{"formula": "La-Ag-Zn compound LaAg₂Zn₂", "sg": "I4/mmm", "case": "(1 0 0)-oriented surface, 8.5 Å thick layer", "xc": "HSE06", "computed bandgap [eV]": 0.00}